Computed values

| crystal | space group | system | theory | electron affinity [eV] | lab value |
|---|---|---|---|---|---|
| monoclinic Zn2Si2AsP3 | C2 | (11-1) facet, SiP termination above ZnP, from the bulk band edges | hybrid DFT (HSE06) | 3.89 | - |
| cubic Cs2RbYF6 | Fm-3m | (210) facet, F termination above 2 Cs, from the bulk band edges | DFT (r2SCAN) | 0.28 | - |
| orthorhombic SrAu2SiSe4 | I222 | (001) facet, 2 Se termination above SrAu2Si, from the bulk band edges | r2SCAN+rVV10 | 4.51 | - |
| monoclinic Ni3Se4O10Cl2 | C2/m | (010) facet, 3 O termination above Ni, from the bulk band edges | hybrid DFT (HSE06) | 2.86 | - |
| monoclinic Cu3PSe3S | Cm | (110) facet, a half layer of Cu termination above Se, from the bulk band edges | DFT (r2SCAN) | 4.22 | - |
| monoclinic CaAgGe2O6 | C2/c | (010) facet, 2 O termination above Ag, from the bulk band edges | hybrid DFT (HSE06) | 5.47 | - |
| monoclinic MnOF2 | P2_1/c | (11-1) facet, F termination above F and MnF, from the bulk band edges | DFT (r2SCAN) | 5.49 | - |
| cubic LiSr4B3N6 | Im-3m | (211) facet, a half layer of N termination above a half layer of Sr2B2, N, a half layer of N and LiSr2B, from the bulk band edges | hybrid DFT (HSE06) | 1.28 | - |
| triclinic CuPO3F | P-1 | (010) facet, a half layer of O termination above CuO, F, P, O, a half layer of O and F, from the bulk band edges | hybrid DFT (HSE06) | 4.53 | - |
| orthorhombic AgCu2PS4 | Pmn2_1 | (110) facet, AgS termination above CuS, from the bulk band edges | DFT (r2SCAN) | 3.52 | - |
| tetragonal Sr2ZrTiO6 | I4/m | (100) facet, O termination above O and Sr2ZrTiO2, from the bulk band edges | hybrid DFT (HSE06) | 2.82 | - |
| trigonal Cd2SeS | P3m1 | (11-20) facet, Cd2SeS termination above Cd2SeS, from the bulk band edges | hybrid DFT (HSE06) | 4.56 | - |
| tetragonal Cd2SnGeP4 | I-4 | (110) facet, CdGeP2 termination above P, from the bulk band edges | DFT (r2SCAN) | 4.43 | - |
| monoclinic Y2FeCrO6 | P2_1/c | (10-1) facet, 2 O termination above O, from the bulk band edges | r2SCAN+U | 3.29 | - |
| monoclinic Ag2Al2TeSe3 | C2 | (001) facet, Ag termination above Te, from the bulk band edges | r2SCAN+rVV10 | 3.91 | - |
| BaCoP2O7 | P-1 | (100) surface, ending in O over O and BaCoO, from the bulk band edges | r2SCAN+U | 2.89 | - |
| olivine-type Ca2SnS4 | - | (010) facet, a half layer of Ca termination above S, from the bulk band edges | r2SCAN+rVV10 | 3.27 | - |
| orthorhombic BaCu(SeO3)2 | Pmn2_1 | (100) facet, Se termination above O, from the bulk band edges | hybrid DFT (HSE06) | 2.76 | - |
| Sr2InOsO6 | P21/c | (010) surface, ending in O over O, from the bulk band edges | DFT (r2SCAN) | 3.75 | - |
| monoclinic BaTi2O5 | C2/m | (100) facet, O termination above TiO, from the bulk band edges | DFT (r2SCAN) | 3.81 | - |
| Ba6Y2W3O18 | R-3m | (10-14) surface, ending in Ba over O, from the bulk band edges | DFT (r2SCAN) | 1.58 | - |
| monoclinic Ba2Bi2O5 | P2_1/c | (100) facet, a half layer of O termination above Bi, from the bulk band edges | hybrid DFT (HSE06) | 2.36 | - |
| wurtzite CuI | P63mc | (10-10) surface, ending in CuI over CuI, from the bulk band edges | hybrid DFT (HSE06) | 2.81 | CuI (F-43m): electron affinity 3 eV |
| monoclinic Ba3Zr2MoO9 | C2/m | (20-1) facet, Ba3O3 termination above Zr2MoO6, from the bulk band edges | r2SCAN+U | 1.52 | - |